{"compound": "freestanding HfO2 membrane with (001) faces and 6 cation layers, derived from the polar oIII polymorph (Pca2_1)", "system": "polar axis c, in-plane lattice relaxed, with areas as cut, with 1 × (OH⁻ added on the positive face and H⁺ added on the negative face) per 26 Å² cell", "method": "r2SCAN+rVV10", "remark": "not checked against measurements; sensitive to the arrangement of H", "vacuum level (VL) offset of the +P face with respect to the −P face [eV]": 0.11}
{"compound": "freestanding ZrO2 membrane with (111) faces and 5 cation layers, derived from the polar oIII polymorph (Pca2_1)", "system": "c as the polar axis, uptake of 1 NH3 per surface in a 46 Å² cell", "method": "LDA on r2SCAN+rVV10 geometries", "remark": "not checked against measurements; sensitive to the arrangement of H", "vacuum level (VL) offset of the +P face with respect to the −P face [eV]": -1.29}
{"compound": "freestanding Hf0.5Zr0.5O2 membrane with (111) faces and 5 cation layers, derived from the polar oIII polymorph (Pca2_1)", "system": "polarization along the c axis, alternating Hf/Zr layers, coverage of 3 H2O per 45 Å² on each surface", "method": "LDA on r2SCAN+rVV10 geometries", "remark": "not checked against measurements; sensitive to the arrangement of H", "vacuum level (VL) offset of the +P face with respect to the −P face [eV]": -1.64}